α-AlF3(01-12) with a single AlF3 ad-unit, reaction Al(CF3COO)* + F* + CF3COOH(g) → Al(CF3COO)2* + HF(g) at the added Al atom (originally bonded to 5 F), in-plane supercell area: 1.92 nm2; HSE06-D3(BJ)//r2SCAN+rVV10 (remark: not checked against measurements; a state may be metastable); reaction energy of the ligand uptake step: -0.73 eV
HfF4(100) with one added HfF4 unit, reaction Hf* + F* + HNMe2(g) → Hf(NMe2)* + HF(g) at the added Hf atom (originally bonded to 6 F), 1.52 nm² cell; ωB97M-V//r2SCAN+rVV10 (remark: not checked against measurements); reaction energy of the ligand uptake step: 0.78 eV